formula & symmetry & method & electron mean free path λ at 300 K (r2SCAN) [nm] \\
\hline
NiCuBe3Zn & R3m, #160 & phonons alone in r²SCAN, at 300 K & 9.5 \\
Li3Pt2H3 & I4/mmm & phonons alone in r²SCAN, at 300 K & 19.8 \\